According to r2SCAN meta-GGA, substitutional S on the O site (SO) (next to 3 Ga) in Ga4TiO8 [P-1, #2] (1 in 16) has a unit cell dimension a of 3.051 Å, a lattice parameter b of 6.548 Å, a cell parameter along the c axis of 8.014 Å, an average distance from the dopant site to its 3 nearest neighbors of 2.207 Å and a relative change in volume per atom of 4.074 %.
At the DFT-LDA level, a (10-11)-cut slab of MgSnP (about 8 Å thick (on the ordered crystal's own axes), with Pb for the outermost Sn) shows a work function Φ of 4.2 eV.